First-principles data

Rh2YAs2 [P4/nmm] by DFT-r2SCAN → unit-cell edge length a 4.212 angstrom, lattice parameter c 9.934 angstrom
NiCo3(100) [Pmmn], 11.9 Å thick by TM → near-Fermi-level density of states (DOS, window half-width ≈ 0.2 eV) 0.757 states/eV per atom, spin polarization near the Fermi level -65.94 %, largest single-site spin moment (m_max) 1.797 Bohr magnetons